First-principles data

[HSE06-D3(BJ)//r2SCAN+rVV10] amorphous HfO2 film surface with an areal OH density of 6.7/nm², reaction O-H* + Hf(NMe2)4 → O-Hf(NMe2)3* + HNMe2 (Hf(NMe2)4 = tetrakis(dimethylamido)hafnium) at a full inhibitor layer of bis(dimethylamino)dimethylsilane (bound by SiMe2(NMe2)2 + H* → SiC4H12N* + C2H7N; 1.7 per nm²), A = 1.19 nm² per cell (remark: not checked against measurements; includes a rearrangement of the surface; one patch of a glass that a learned potential made; the top may be a constrained point on the way into the layer): transition-state level, with the zero of energy at the separated reactants = 0.03 eV, shift of the transition-state energy by the inhibitor, inhibited less uninhibited surface, each at its best site = 2.08 eV
[optB88-vdW//r2SCAN+rVV10] clean Mo(110) surface, reaction [C5H7O2]* + Mo(PhEt)2 → [C5H7O2]Mo(PhEt)* + PhEt (Mo(PhEt)2 = bis(ethylbenzene)molybdenum) at a full inhibitor layer of acetylacetone (enol) (bound by Hacac → C5H7O2* + ½ H2; 3.3 per nm²), less one molecule per cell,, A = 1.54 nm² per cell (remark: not checked against measurements; from a constrained structure, not a true saddle): transition-state level, with the zero of energy at the separated reactants = 0.94 eV, E_TS − E_IS, with the adsorbed state as initial state (IS) = 2.05 eV
[rev-vdW-DF2//r2SCAN+rVV10] clean W(110) surface, reaction MoCp2H2 → MoH(C5H5)2* + H* (MoCp2H2 = bis(cyclopentadienyl)dihydridomolybdenum) at a full inhibitor layer of acetylacetone (enol) (bound by Hacac → C5H7O2* + ½ H2; 2.7 per nm²), A = 1.48 nm² per cell (remark: not checked against measurements; a higher saddle may lie on the way; from a constrained structure, not a true saddle; other bonds change too; the inhibitors move aside, over an unknown barrier; the top may be a constrained point on the way into the layer): transition-state level, with the zero of energy at the separated reactants = 2.44 eV, shift of the transition-state energy by the inhibitor, inhibited less uninhibited surface, each at its best site = 6.91 eV
[r2SCAN+rVV10] methylated silica glass (SiCOH) with equal numbers of methyl groups and Si atoms (simulation cell Si22C22O33H66), reaction Si-O + HBr → Si-Br + H-O of one molecule with one Si-O bond, site-averaged over 3 representative bonds (remark: barely checked against measurements; the glass is a bond-switching model; probably about 0.2 eV too low, to judge by coupled cluster on molecules): TS energy (relative to the isolated molecule and bare glass) = 1.19 eV, barrier height from the molecule's lowest-energy configuration adjacent to the bond = 1.37 eV